Simulation summary

## Ba₂TaSnO₆ (space group P4/mmm)
PBE results
remark: doubtful
density of states within about 0.4 eV of the Fermi energy: 0.132 states/eV per atom

## Mo₇W (space group Im3̄m), neutral Mo on the W site, 32-atom host supercell
PBEsol results
density of states within about 0.4 eV of the Fermi energy: 0.650 states/eV per atom

## elemental tin (space group P6₃/mmc), substitutional P (site 1 of 2), dopant: P, 12.5%
TPSS results
remark: doubtful
density of states within about 0.4 eV of the Fermi energy: 0.216 states/eV per atom

## TiVO4 (space group Cmmm)
PBEsol results
density of states within about 0.4 eV of the Fermi energy: 0.427 states/eV per atom
spin polarisation near the Fermi level: 83.20 %
largest local spin magnetic moment μ_spin: 0.894 μB

## HfZr4C2N3 (space group Cm), P substituting for C (next to 2 Hf and 4 Zr), 1 in 6
r2SCAN results
density of states within about 0.4 eV of the Fermi energy: 0.250 states/eV per atom

## Cu₂TlTe₂ (space group I4/mmm), neutral Cu-site vacancy, 25-atom host supercell
r2SCAN results
density of states within about 0.4 eV of the Fermi energy: 0.422 states/eV per atom

## Ti₃NbSi₄ (space group Pmmm)
PW91 results
density of states within about 0.4 eV of the Fermi energy: 0.598 states/eV per atom

## HfZrSe₂Te₂ (space group P3m1), neutral Se-site vacancy (next to 3 Zr), 24-atom host supercell
PBE+D3(BJ) results
density of states within about 0.4 eV of the Fermi energy: 0.380 states/eV per atom

## NbW₃Te₃SSe₄, two-dimensional structure
LDA results
density of states within about 0.4 eV of the Fermi energy: 0.457 states/eV per atom

## ZrWO₄ (space group F222)
PBE results
density of states within about 0.4 eV of the Fermi energy: 0.460 states/eV per atom

## delafossite PdCoO₂ (space group R3̄m), P on the O site, substitution level 1/14
r2SCAN results
density of states within about 0.4 eV of the Fermi energy: 0.326 states/eV per atom

## pyrite-type palladium diarsenide
PBE results
density of states within about 0.4 eV of the Fermi energy: 0.275 states/eV per atom

## CoPtNi2Si4 (space group Pm), Ga substituting for Si (site 2 of 4), 25% Ga
r2SCAN+rVV10 results
density of states within about 0.4 eV of the Fermi energy: 0.335 states/eV per atom

## TaVN₂ (space group P3), neutral vanadium-site vacancy (site 2 of 3), 36-atom host supercell
LDA results
density of states within about 0.4 eV of the Fermi energy: 0.294 states/eV per atom

## PtCoCu₆ (space group P4/mmm)
revPBE results
remark: doubtful
density of states within about 0.4 eV of the Fermi energy: 0.720 states/eV per atom
spin polarisation near the Fermi level: -55.41 %

## WMoN₂ (space group P3̄m1), Nb on the W site, substitution level 1/9
PBEsol results
density of states within about 0.4 eV of the Fermi energy: 0.442 states/eV per atom